DFT results

1. H_O in a-InZnO (In:Zn = 2:1), mean over 7 sites with 3 In + 1 Zn around the site: HSE06 hybrid DFT (remark: a learned potential made the glass; not checked against measurements) reaction energy per H of filling the vacancy from H2 gas (negative if favourable) (charge +2 when empty and +1 when filled, Fermi level at the conduction band minimum) 0.18 eV